Relaxed structures from a DFT study of an ordered monolayer of the carboxylic acid C5H10O2 (R-COOH → RCOO* + ½ H2, R = butyl) on bare Ni(111)

They can include metastable forms, forms that only their symmetry keeps from distorting, and reference structures, such as a clean host or a free molecule. Many lattices were held, and may come from another functional. Learned potentials proposed many of the starting structures, and made any amorphous part.

A slab (10 C, 18 H, 28 Ni and 4 O atoms, net moment 18.1 μB), relaxed in rev-vdW-DF2 with the first 14 atoms held:
60
Lattice="-8.576 -2.122 0 0 -4.244 0 0 0 30" pbc="T T F"
Ni -6.126 -4.951 1
Ni -3.675 -4.951 1
Ni -7.351 -2.829 1
Ni -4.901 -2.829 1
Ni -2.45 -2.829 1
Ni 0 -2.829 1
Ni -1.225 -0.707 1
Ni -7.351 -5.659 3.001
Ni -6.126 -3.537 3.001
Ni -3.675 -3.537 3.001
Ni -1.225 -3.537 3.001
Ni -4.901 -1.415 3.001
Ni -2.45 -1.415 3.001
Ni 0 -1.415 3.001
Ni -2.453 -4.257 4.985
Ni -7.355 -4.248 5.033
Ni -4.892 -4.238 5.049
Ni -8.558 -2.119 5.05
Ni -3.693 -2.12 5.008
Ni -1.212 -2.132 4.99
Ni -6.129 -2.143 5.056
Ni -2.448 -2.841 6.906
Ni -6.131 -4.955 6.96
Ni -1.238 -0.716 6.953
Ni -3.658 -4.943 7.056
Ni -7.364 -2.845 7.129
Ni -4.898 -2.818 7.133
Ni -0.05 -2.844 7.099
O -3.171 -0.949 8.912
O -7.331 -3.135 9.038
O -0.176 -2.774 9.047
O -4.604 -2.698 9.061
C -3.711 -1.931 9.543
C -7.905 -4.122 9.609
H -2.336 -2.945 10.712
H -6.566 -5.124 10.829
C -3.158 -2.23 10.91
C -7.427 -4.446 11.007
H -2.688 -1.312 11.303
H -7.011 -3.529 11.449
H -0.269 -3.892 11.47
H -4.596 -3.735 11.469
C -4.14 -2.831 11.909
C -8.409 -5.124 11.96
H -4.967 -2.119 12.086
H -0.671 -2.317 12.176
H -2.644 -3.892 13.035
H -6.89 -1.963 13.043
C -3.456 -3.17 13.232
C -7.722 -5.516 13.27
H -2.963 -2.262 13.63
H -7.254 -4.618 13.713
H -4.878 -4.668 13.928
H -0.579 -0.68 13.884
C -0.071 -4.039 14.301
C -4.401 -3.742 14.286
H -5.204 -3.027 14.534
H -0.849 -3.335 14.637
H -3.867 -3.979 15.219
H -8.086 -2.243 15.191

A slab (10 C, 18 H, 28 Ni and 4 O atoms, net moment 18.2 μB), relaxed in rev-vdW-DF2 with the first 14 atoms held:
60
Lattice="-8.576 -2.122 0 0 -4.244 0 0 0 30" pbc="T T F"
Ni -6.126 -4.951 1
Ni -3.675 -4.951 1
Ni -7.351 -2.829 1
Ni -4.901 -2.829 1
Ni -2.45 -2.829 1
Ni 0 -2.829 1
Ni -1.225 -0.707 1
Ni -7.351 -5.659 3.001
Ni -6.126 -3.537 3.001
Ni -3.675 -3.537 3.001
Ni -1.225 -3.537 3.001
Ni -4.901 -1.415 3.001
Ni -2.45 -1.415 3.001
Ni 0 -1.415 3.001
Ni -4.91 -4.265 5.013
Ni -7.362 -4.239 5.038
Ni -2.462 -4.242 5.026
Ni -0.001 -4.233 5.023
Ni -6.126 -2.129 4.977
Ni -3.659 -2.118 5.032
Ni -1.228 -2.136 5.051
Ni -4.894 -2.864 6.922
Ni -6.123 -4.994 7.015
Ni -7.331 -2.839 7.002
Ni -1.227 -0.692 6.952
Ni -3.698 -4.959 7.077
Ni -2.452 -2.829 7.122
Ni -0.017 -2.78 7.121
O -6.523 -1.934 8.694
O -3.91 -4.784 8.998
O -2.513 -3 9.048
O -8.349 -4.925 9.107
C -7.464 -5.742 9.485
C -3.171 -3.938 9.605
H -8.177 -3.011 10.689
C -7.527 -2.127 10.851
C -2.986 -4.11 11.095
H -6.528 -2.521 11.098
H -2.093 -4.76 11.192
H -4.448 -1.436 11.324
H -2.713 -3.135 11.529
H -0.419 -2.862 11.608
C -4.154 -4.749 11.84
H -5.036 -4.082 11.794
C -8.093 -5.506 11.974
H -7.361 -4.725 12.242
H -0.62 -0.727 12.929
C -8.437 -2.097 13.208
C -3.79 -5.036 13.298
H -2.917 -1.471 13.317
H -7.547 -2.672 13.518
H -5.281 -2.344 13.64
H -3.452 -4.102 13.783
H -1.273 -2.826 14.122
C -4.933 -1.405 14.102
H -5.795 -4.964 14.153
C -0.37 -3.399 14.391
H -8.188 -4.801 14.738
H -4.626 -1.633 15.135
H -0.629 -4.05 15.242

A slab (10 C, 18 H, 28 Ni and 4 O atoms, net moment 18.2 μB), relaxed in rev-vdW-DF2 with the first 14 atoms held:
60
Lattice="-8.576 -2.122 0 0 -4.244 0 0 0 30" pbc="T T F"
Ni -6.126 -4.951 1
Ni -3.675 -4.951 1
Ni -7.351 -2.829 1
Ni -4.901 -2.829 1
Ni -2.45 -2.829 1
Ni 0 -2.829 1
Ni -1.225 -0.707 1
Ni -7.351 -5.659 3.001
Ni -6.126 -3.537 3.001
Ni -3.675 -3.537 3.001
Ni -1.225 -3.537 3.001
Ni -4.901 -1.415 3.001
Ni -2.45 -1.415 3.001
Ni 0 -1.415 3.001
Ni -7.361 -4.258 4.992
Ni -4.896 -4.234 5.017
Ni -2.435 -4.243 5.047
Ni -0.016 -4.245 5.011
Ni -6.106 -2.132 5.01
Ni -3.673 -2.134 5.037
Ni -1.229 -2.124 5.088
Ni -7.336 -2.846 6.914
Ni -6.117 -4.958 6.973
Ni -3.697 -4.956 6.957
Ni -8.542 -4.954 7.068
Ni -2.49 -2.821 7.11
Ni -1.22 -0.702 7.117
Ni -4.946 -2.839 7.164
O -8.01 -5.289 8.911
O -2.682 -2.781 9.014
O -0.866 -0.673 9.03
O -4.938 -2.921 9.145
C -8.547 -6.285 9.524
C -3.772 -2.886 9.668
H -7.138 -3.07 10.638
C -7.979 -2.389 10.877
C -3.578 -2.964 11.17
H -7.529 -5.726 11.314
H -2.63 -3.51 11.301
H -0.83 -1.815 11.337
H -5.07 -4.502 11.524
H -3.366 -1.935 11.517
C -0.369 -0.949 11.843
C -4.667 -3.603 12.03
H -1.194 -4.502 12.089
H -5.515 -2.91 12.15
H -7.463 -4.23 12.892
C -8.257 -3.504 13.136
H -3.252 -4.685 13.243
C -4.091 -3.982 13.401
H -7.742 -2.633 13.585
H -1.169 -2.858 13.742
H -5.597 -5.477 13.925
H -3.643 -3.084 13.864
C -0.633 -1.992 14.163
C -5.088 -4.608 14.375
H -1.389 -1.26 14.493
H -5.863 -3.888 14.68
H -0.092 -2.337 15.059
H -4.58 -4.956 15.289

A slab (5 C, 9 H, 16 Ni and 2 O atoms, net moment 10.2 μB), relaxed in rev-vdW-DF2 with the first 8 atoms held:
32
Lattice="-4.9006 0 0 0 -4.244 0 0 0 30" pbc="T T F"
Ni -2.45 -2.829 1
Ni 0 -2.829 1
Ni -3.675 -0.707 1
Ni -1.225 -0.707 1
Ni -3.675 -3.537 3.001
Ni -1.225 -3.537 3.001
Ni -2.45 -1.415 3.001
Ni 0 -1.415 3.001
Ni -0.012 -4.241 5.03
Ni -3.684 -2.136 5.007
Ni -1.21 -2.112 5.049
Ni -2.444 -0.013 5.002
Ni -2.455 -2.837 6.952
Ni -3.676 -0.722 6.954
Ni -4.876 -2.839 7.107
Ni -1.252 -0.713 7.122
O -4.795 -3.016 9.033
O -1.396 -0.471 9.048
C -0.688 -3.821 9.628
C -0.851 -3.663 11.123
H -1.631 -2.888 11.251
H -4.047 -2.362 11.352
H -1.264 -0.357 11.531
H -3.731 -4.05 11.78
C -4.482 -3.242 11.861
C -4.749 -2.921 13.332
H -0.606 -2.119 13.394
H -3.032 -1.61 13.624
H -0.298 -3.803 13.827
H -2.742 -3.3 14.097
C -3.494 -2.496 14.091
H -3.721 -2.243 15.139

A slab (5 C, 9 H, 16 Ni and 2 O atoms, net moment 10.6 μB), relaxed in rev-vdW-DF2 with the first 8 atoms held:
32
Lattice="-2.4503 4.244 0 -4.9006 0 0 0 0 30" pbc="T T F"
Ni -4.901 1.415 1
Ni -2.45 1.415 1
Ni -6.126 3.537 1
Ni -3.675 3.537 1
Ni -3.675 0.707 3.001
Ni -1.225 0.707 3.001
Ni -4.901 2.829 3.001
Ni -2.45 2.829 3.001
Ni -2.446 0.006 5.033
Ni -3.663 2.124 5.047
Ni -1.228 2.123 5.001
Ni -2.462 4.237 5.012
Ni -4.896 1.415 6.954
Ni -6.135 3.553 6.962
Ni -2.44 1.432 7.103
Ni -3.699 3.528 7.118
O -1.998 1.527 8.99
O -3.833 3.597 9.057
C -1.568 0.493 9.603
H -4.979 0.544 11.081
C -1.183 0.632 11.059
H -6.167 2.782 11.123
H -4.01 3.99 11.598
C -1.621 1.929 11.728
H -2.725 1.994 11.717
H -4.893 1.985 13.148
C -5.998 2.037 13.162
H -6.098 4.209 13.328
H -1.432 1.159 13.743
C -6.442 3.313 13.87
H -2.641 3.367 13.932
H -6.047 3.368 14.896

A slab (5 C, 9 H, 16 Ni and 2 O atoms, net moment 10.6 μB), relaxed in rev-vdW-DF2 with the first 8 atoms held:
32
Lattice="-2.4503 4.244 0 -4.9006 0 0 0 0 30" pbc="T T F"
Ni -4.901 1.415 1
Ni -2.45 1.415 1
Ni -6.126 3.537 1
Ni -3.675 3.537 1
Ni -3.675 0.707 3.001
Ni -1.225 0.707 3.001
Ni -4.901 2.829 3.001
Ni -2.45 2.829 3.001
Ni -4.903 0.014 5.014
Ni -2.453 0.007 5.007
Ni -3.675 2.115 5.032
Ni -1.23 2.111 5.047
Ni -6.135 3.533 6.961
Ni -3.673 3.539 6.958
Ni -4.905 1.421 7.112
Ni -2.451 1.401 7.125
O -4.8 1.592 9.03
O -2.565 1.256 9.06
C -3.685 1.454 9.636
C -3.715 1.547 11.143
H -0.624 0.383 11.309
H -4.169 2.523 11.391
H -2.68 1.549 11.521
H -6.496 3.703 11.629
C -4.538 0.435 11.803
C -4.707 0.686 13.303
H -5.206 1.662 13.446
H -4.054 3.73 13.589
H -3.711 0.786 13.772
H -2.544 2.867 13.952
C -3.048 3.844 14.024
H -3.171 4.08 15.094

A slab (5 C, 9 H, 20 Ni and 2 O atoms, net moment 12.8 μB), relaxed in rev-vdW-DF2 with the first 10 atoms held:
36
Lattice="-6.1257 2.122 0 0 -4.244 0 0 0 30" pbc="T T F"
Ni -2.45 -2.829 1
Ni 0 -2.829 1
Ni -3.675 -0.707 1
Ni -1.225 -0.707 1
Ni -4.901 1.415 1
Ni -1.225 -3.537 3.001
Ni -4.901 -1.415 3.001
Ni -2.45 -1.415 3.001
Ni 0 -1.415 3.001
Ni -3.675 0.707 3.001
Ni -3.69 -2.115 5.04
Ni -1.228 -2.127 4.991
Ni -2.466 -0.006 5.023
Ni -6.12 2.116 5.01
Ni -4.888 0.012 5.055
Ni -2.437 -2.832 6.978
Ni -0.032 -2.83 6.965
Ni -1.231 -0.713 6.978
Ni -3.652 -0.709 7.125
Ni -4.93 1.415 7.114
O -5.123 1.674 9.026
O -3.629 -0.866 9.06
C -4.449 -1.664 9.628
H -0.143 -2.149 10.79
H -0.731 -3.809 10.967
C -4.7 -1.495 11.105
C -6.12 -0.962 11.362
H -3.948 -0.802 11.513
H -4.576 -2.474 11.6
H -1.831 -1.366 12.584
H -2.414 -3.031 12.799
C -0.245 -2.836 12.849
C -1.65 -2.308 13.129
H -5.619 0.004 13.23
H -0.079 -3.775 13.41
H -1.809 -2.116 14.201

A slab (5 C, 9 H, 20 Ni and 2 O atoms, net moment 12.9 μB), relaxed in rev-vdW-DF2 with the first 10 atoms held:
36
Lattice="-6.1257 2.122 0 0 -4.244 0 0 0 30" pbc="T T F"
Ni -2.45 -2.829 1
Ni 0 -2.829 1
Ni -3.675 -0.707 1
Ni -1.225 -0.707 1
Ni -4.901 1.415 1
Ni -1.225 -3.537 3.001
Ni -4.901 -1.415 3.001
Ni -2.45 -1.415 3.001
Ni 0 -1.415 3.001
Ni -3.675 0.707 3.001
Ni -3.691 -2.13 5.015
Ni -1.226 -2.121 4.997
Ni -4.909 0.013 5.029
Ni -2.434 -0.016 5.017
Ni -6.122 -2.113 5.059
Ni -2.477 -2.857 6.957
Ni -0.034 -2.829 7.03
Ni -3.677 -0.702 6.971
Ni -1.26 -0.732 7.076
Ni -4.87 1.459 7.114
O -0.75 -1.842 8.753
O -4.941 1.388 9.103
C -5.893 0.669 9.519
H -3.097 0.673 10.625
H -5.948 -0.942 10.839
C -5.952 0.16 10.934
H -0.829 -1.712 11.32
H -3.433 -0.915 11.315
C -3.433 0.167 11.546
C -4.857 0.616 11.896
H -4.877 -2.528 11.993
H -1.442 0.147 12.471
C -2.472 0.459 12.7
H -2.448 -2.707 12.931
H -5.118 0.221 12.896
H -2.784 -0.065 13.62

A slab (5 C, 9 H, 20 Ni and 2 O atoms, net moment 12.8 μB), relaxed in rev-vdW-DF2 with the first 10 atoms held:
36
Lattice="-6.1257 2.122 0 0 -4.244 0 0 0 30" pbc="T T F"
Ni -2.45 -2.829 1
Ni 0 -2.829 1
Ni -3.675 -0.707 1
Ni -1.225 -0.707 1
Ni -4.901 1.415 1
Ni -1.225 -3.537 3.001
Ni -4.901 -1.415 3.001
Ni -2.45 -1.415 3.001
Ni 0 -1.415 3.001
Ni -3.675 0.707 3.001
Ni -3.676 -2.126 5.038
Ni -1.244 -2.128 5.029
Ni -4.907 0.009 5.009
Ni -2.451 0.02 5.024
Ni -6.117 2.114 5.019
Ni -0.008 -2.835 6.975
Ni -3.683 -0.698 6.955
Ni -1.235 -0.701 6.98
Ni -4.923 1.402 7.098
Ni -2.439 -2.822 7.166
O -4.85 1.424 9.015
O -2.595 -2.594 9.099
C -3.757 -2.566 9.631
H -5.42 -0.685 10.782
C -3.881 -2.177 11.089
H -6.036 1.95 11.127
H -3.055 -1.484 11.323
C -5.25 -1.575 11.417
H -3.7 1.16 11.698
H -0.877 -1.873 12.571
H -1.451 -3.514 12.935
C -5.41 -1.203 12.889
C -0.677 -2.769 13.182
H -4.64 -0.463 13.177
H -5.223 -2.095 13.517
H -0.798 -2.494 14.241
